Simulation summary

- MgCoGe (P4/nmm), (100) surface, 5.8 Å film: HISS (remark: doubtful: it includes the strain energy of another functional's geometry) E_surf 1.70 J m⁻²
- cubic NbNiSn (110) surface (F-43m), 8.4 Å film: r²SCAN+rVV10 E_surf 1.71 J m⁻²
- CsLaTe2 (R-3m), (11-20) surface, 4.7 Å film: DFT-HSE06 E_surf 0.30 J m⁻²
- tetragonal calcium chloride (CaCl2) (P42/mnm), (101) face, 10.4 Å film: DFT-PBEsol (remark: doubtful: the cells may differ in a second way, such as a distortion that only some of them made, so their differences needn't come from the stated change) E_surf 0.32 J m⁻²
- monoclinic lanthanum sesquiselenide (La2Se3) (P21/m), (100) face, 8.2 Å film: DFT-r2SCAN E_surf 0.46 J m⁻²
- cubic TiRuRhZn (110) surface (F-43m), 8.5 Å film: DFT-PBEsol E_surf 2.25 J m⁻²
- Ti3VC2Sb2 (P3m1), (11-20) surface, 8.0 Å film: DFT-r2SCAN E_surf 1.72 J m⁻²
- monoclinic Ti3VC2N2 (010) surface (Cm), 7.4 Å film: r²SCAN+D3(BJ)-ATM (remark: doubtful: it includes the strain energy of another functional's geometry) E_surf 3.47 J m⁻²
- tetragonal ZrNi2Si2 (100) surface (I4/mmm), 5.6 Å film: DFT-r2SCAN E_surf 2.40 J m⁻²
- tetragonal K2NaNbSe4 (001) surface (I-42m), 10.9 Å film: HISS (remark: doubtful: it includes the strain energy of another functional's geometry) E_surf 0.26 J m⁻²
- tetragonal TiRhPtAu (100) surface (I-4m2), 9.9 Å film: DFT-r2SCAN E_surf 2.16 J m⁻²
- tetragonal SrRhZn (100) surface (P4/nmm), 4.5 Å film: DFT-PBEsol E_surf 0.94 J m⁻²
- orthorhombic zinc orthostannate (Zn2SnO4) (Cmmm), (110) face, 9.6 Å film: DFT-HSE06 E_surf 0.44 J m⁻²
- tetragonal MgZrN2 (101) surface (I41/amd), 8.0 Å film: DFT-r2SCAN E_surf 1.66 J m⁻²
- Mn3Ge2 (R-3m), (10-11) surface, 12.6 Å film: DFT-PBEsol (remark: doubtful) E_surf 1.63 J m⁻²
- tetragonal WPtNi2 (100) surface (I-4m2), 7.3 Å film: EAM (force field) E_surf 2.23 J m⁻²
- BaGaAl (P4/nmm), (100) surface, 11.1 Å film: MACE-MPA-0 (machine-learned potential) E_surf 0.52 J m⁻²
- Ti2InN (R-3m), (11-20) surface, 9.2 Å film: PET-OMat-S (machine-learned potential) E_surf 1.71 J m⁻²
- Pt2NiIn4 (R-3m), (10-11) surface, 3.6 Å film: DFT (LDA) (remark: doubtful: it includes the strain energy of another functional's geometry) E_surf 1.07 J m⁻²
- rhombohedral FePt2Ni2 (11-20) surface (R3m), 9.3 Å film: PET-OMat-S (machine-learned potential) E_surf 2.19 J m⁻²
- tetragonal Ru4FeAl5 (110) surface (P4/mmm), 4.2 Å film: DFT-HSE06 (remark: doubtful: it includes the strain energy of another functional's geometry) E_surf 2.36 J m⁻²
- tetragonal YSc2N3 (100) surface (P4/nmm), 6.5 Å film: MS-PBEl (remark: doubtful: it includes the strain energy of another functional's geometry) E_surf 2.21 J m⁻²
- rhombohedral Na5HCl4 (11-20) surface (R-3m), 3.9 Å film: DFT-r2SCAN E_surf 0.34 J m⁻²
- clinopyroxene CaZnGe2O6 (001) surface (C2/c), 5.2 Å film: PET-OMat-S (machine-learned potential) E_surf 0.75 J m⁻²